Calculated properties

When a tantalum substitutional on titanium (next to 4 Mo and 4 Ru) in CoMoRuTi3 [P4mm] (under +0.5% of biaxial strain in the (001) plane, 16.7% Ta) is calculated with WC, the electronic DOS in a window of about ±0.4 eV centered on the Fermi energy is 0.747 states/eV per atom, the spin polarization around the Fermi energy is 0.01 %, the cell spin magnetic moment is 0.345 Bohr magnetons and the max. atomic spin moment ms is 0.307 Bohr magnetons. We ran rev-vdW-DF2 on Pt (platinum) and found that its electronic DOS in a window of about ±0.4 eV centered on the Fermi energy is 1.430 states/eV per atom. We ran GFN1-xTB (tight binding) on Si5C3Ge2 [I-4m2] and found that its electronic DOS in a window of about ±0.4 eV centered on the Fermi energy is 0.094 states/eV per atom. When neutral manganese on the cobalt site (12-fold site) in B6Co21Mn2 [Fm-3m] (29-atom cell) is calculated with DFT (PBEsol), the electronic DOS in a window of about ±0.4 eV centered on the Fermi energy is 1.229 states/eV per atom, the spin polarization around the Fermi energy is -25.75 %, the cell spin magnetic moment is 28.51 Bohr magnetons and the max. atomic spin moment ms is 2.844 Bohr magnetons. We ran DFT-LDA on a carbon substitutional on boron in hexagonal rhenium diboride [P6_3/mmc] (1 in 16) (remark: doubtful) and found that its electronic DOS in a window of about ±0.4 eV centered on the Fermi energy is 0.203 states/eV per atom. When Li6NaSc [R-3m] is calculated with DFT-LDA, the electronic DOS in a window of about ±0.4 eV centered on the Fermi energy is 0.815 states/eV per atom. When a neutral germanium vacancy (site 3 of 11) in Ge11Pb [P3m1] (48-atom cell) is calculated with TPSS (remark: doubtful), the electronic DOS in a window of about ±0.4 eV centered on the Fermi energy is 0.207 states/eV per atom. When ordered In0.5Al0.5P0.25Sb0.75 [R3m] is calculated with DFT (PBEsol), the electronic DOS in a window of about ±0.4 eV centered on the Fermi energy is 0.069 states/eV per atom.